Simulation summary

crystal & symmetry & method & result \\
\hline
O$_3$Rb$_2$Ti & No. 63 & r²SCAN & rigidity modulus 15 GPa; modulus of elasticity in tension 41 GPa \\
triclinic Bi₁₅GdSe₁₆Te₁₆ & P1, no. 1 & r²SCAN+rVV10 & cell volume per atom 31.5 Å3/atom \\